Compound & Space group & Theory & Result \\
\hline
Sr2Pt4AuSb3 & P-4m2, tetragonal & r²SCAN & maximum ρλ over the transport axes 30.9 ×10⁻¹⁶ Ω m² \\
CoPtSb6 & C2/m & r2SCAN+rVV10 & cobalt site moment 0.70 μ_B; platinum site moment 0.07 μ_B \\
Fe2ZrSi & Fm-3m, cubic & r²SCAN & me* 1.70 m_0 \\
PdAu2Zn5 & I4/mmm, tetragonal & r²SCAN & DOS at EF with SOC 0.21 per eV per atom \\
LiScPtSi & F-43m, cubic & r2SCAN shifted to the HSE06 gap & α at 589 nm (direct transitions only) 19 per μm; η_max of an ideal 0.5 μm thick solar cell (direct transitions only) 16.3 % \\
TcI4 (technetium(IV) iodide) & P2/c, monoclinic & r2SCAN+rVV10 & Curie-Weiss temperature θCW -179 K \\
Sr2CaGa2Ge2 & Immm, orthorhombic & r²SCAN & mean Bader effective charge QB of Sr 1.31 e; mean Bader effective charge QB of Ca 1.40 e; mean Bader effective charge QB of Ga -0.54 e; mean Bader effective charge QB of Ge -1.47 e \\
Na4CaGe2Se6 & C2 & r2SCAN+rVV10 shifted to the HSE06 gap & long-wavelength refractive index 2.29; optical dielectric constant 5.27; 589 nm refractive index 2.45; birefringence Δn at long wavelengths 0.113; 589 nm birefringence 0.095; Abbe number 9.5 \\
Ca6CuAg5 & Cmmm & r²SCAN & C11 62.7 GPa; C12 25.8 GPa; C13 32.0 GPa; C22 63.6 GPa; C23 31.8 GPa; C33 57.0 GPa \\
Rb2ThTe3 & C2/m, monoclinic & r2SCAN+rVV10 & mean Bader basin volume V_Bader of Rb 30.0 Å³; mean Bader basin volume V_Bader of Th 24.7 Å³; mean Bader basin volume V_Bader of Te 54.2 Å³ \\
C15H23NO & C2 & r2SCAN+rVV10 & dE_g/dP -97.6 meV/GPa; computed change in band gap per unit volumetric strain 1.00 eV; computed volume deformation potential of the minimum direct band gap 0.90 eV; bulk modulus −V(∂P/∂V) 10.2 GPa \\
Hf3Ni2Cu4 & P-62m, hexagonal & r²SCAN & computed band-gap energy (incl. SOC) 0.00 eV \\
Ba12Zn5In & Immm, orthorhombic & r²SCAN & total magnetic moment per atom 0.09 Bohr magnetons per atom \\
CaLa3Ni & C2/m, monoclinic & r²SCAN & total magnetic moment per atom 0.03 Bohr magnetons per atom \\
Ag3BiCd2O6 & C2/m, monoclinic & HSE06+SOC & minimum electron effective mass m*e,min over all directions 0.28 m_0; largest eigenvalue of the electron effective-mass tensor 0.38 m_0; electron DOS mass mde 0.33 m_0; 300 K effective density of conduction-band states NC 4.8e+18 per cm³; hole eff. mass 1.6 m_0; effective mass of holes mh along the lowest-mass direction 1.2 m_0 \\
MgCu2Zn & Fm-3m, cubic & r²SCAN & number of electrons in occupied 3d states per Cu atom 9.8; copper 3d band centre (filled states only, Fermi level at zero) -3.29 eV; number of electrons in occupied 3d states per Zn atom 10; zinc 3d band centre (filled states only, Fermi level at zero) -7.50 eV \\
La2Ir4ZnGe3 & P-4m2, tetragonal & r²SCAN & absorptive part of the interband relative permittivity at 0.5 eV 38; absorptive part of the interband relative permittivity at 0.75 eV 28; absorptive part of the interband relative permittivity at 1 eV 26; absorptive part of the interband relative permittivity at 1.25 eV 23; absorptive part of the interband relative permittivity at 1.5 eV 25; absorptive part of the interband relative permittivity at 2 eV 21 \\
LaAl(PO4)2 & P-3, trigonal & r²SCAN & number of electrons in occupied 5d states per La atom 1.0; band center ε_5d − E_VBM of occupied La states -2.67 eV; number of electrons in occupied 4f states per La atom 0.2; band center ε_4f − E_VBM of occupied La states -1.53 eV; number of electrons in occupied 3p states per Al atom 0.7; band center ε_3p − E_VBM of occupied Al states -5.62 eV \\
TaIrAl2 & P4/mmm, tetragonal & r²SCAN & magnitude of the Al quadrupole coupling constant 4.39 MHz; max. NQR freq. (Al) 1.32 MHz \\
HfTi2AuC & P4/mmm, tetragonal & r²SCAN & DOS at EF with SOC 0.37 per eV per atom \\
CsKUCl6 & P-31c, trigonal & HSE06 & computed minimum direct band gap 3.33 eV \\
Ni2CoSe4 & P-1, triclinic & HSE06 & largest magnitude of the magnetisation integrated over one Ni-centred atomic sphere 1.19 μ_B; largest magnitude of the magnetisation integrated over one Co-centred atomic sphere 0.42 μ_B; largest magnitude of the magnetisation integrated over one Se-centred atomic sphere 0.11 μ_B \\
Sr2RhPd3Ge4 & P-4m2, tetragonal & r²SCAN & real part of the dielectric constant at a wavelength of 633 nm -9.7; imaginary permittivity ε″ at 633 nm 13 \\
Cs2Li2GeO4 & P-1, triclinic & r²SCAN & electron DOS mass mde 0.43 m_0; 300 K effective density of conduction-band states NC 7.1e+18 per cm³; energy difference between the first and second conduction bands 1.10 eV; hole eff. mass 5.7 m_0; hole DOS effective mass 6.9 m_0; effective density of states at the valence band edge at room temperature 4.6e+20 per cm³ \\